Calculated properties

formula  space group  case  theory  net moment [μB per atom]
VPtTe4  P2/m  -2% biaxial strain in the (001) plane  DFT (LDA)  0.3
RhCo  R-3m  -  DFT (LDA)  0.7
BaAgCoF6  Cc  -  DFT-r2SCAN  0.4
MnZn  Pm-3m  -  DFT-r2SCAN  1.9